At the DFT-r2SCAN level, V_O plus 2 N replacing 2 neighboring O, near the a-HfO2/a-In2O3 heterointerface (a-In2O3 side of interface 1, d = 2.4 Å) (remark: one site in one model; the glass itself may hold the carrier; a nearby site is lower; a lower state of another sort isn't counted; includes a wider rearrangement of the stack; the same calculation in HSE06 missed its lab check) shows a (+2/0) charge transition level above the a-In2O3 VBM of 0.63 eV.